Within r2SCAN meta-GGA, a Pd-on-Ga substitution (Pd_Ga) in CuAu-type InGaAs₂ (In and Ga in alternate (001) planes (the real alloy is mostly random), charge +1, atom: As with 1 Pd at 2.47 Å, 1 Ga at 2.49 Å and 2 In at 2.64 to 2.65 Å, 2.5 Å from the defect) is found to have a ground-state q_Bader(As) of -0.44 e.
Within r2SCAN meta-GGA, Be on Al's site next to a vacancy of As in zinc-blende AlAs [F-43m] (charge 0) (remark: the vacancy's electrons may be shared out unevenly) is found to have a ⟨q_Bader⟩ over 3 As atoms at 2.8 Å from the defect centre of -2.05 e, a ⟨q_Bader⟩ over 3 Al atoms at 3.1 Å from the defect centre of 1.47 e, a ⟨q_Bader⟩ over 6 As atoms at 4.2 Å from the defect centre of -1.96 e and a ⟨q_Bader⟩ over 3 Al atoms at 4.8 Å from the defect centre of 1.99 e.
Within r2SCAN meta-GGA, a B-on-Ga substitution next to a Cu-on-Ga substitution (B_Ga–Cu_Ga) in zinc-blende gallium(III) arsenide (charge 0, atom: As with 1 B at 2.13 Å, 1 Cu at 2.40 Å and 2 Ga at 2.48 to 2.52 Å, 2.1 Å from the defect) (remark: the ground state's spin is unsure) is found to have a ground-state q_Bader(As) of -0.44 e and a Bader charge difference Δq of As (defective minus pristine crystal) of 0.23 e.